Calculated properties

RbNdSe$_2$(10$\bar{1}$4)/Si(110) heterojunction by r²SCAN+rVV10 with HSE06 band edges (remark: 4f levels left out) -> valence offset (film less substrate) -1.00 eV, conduction offset (film less substrate) 0.393 eV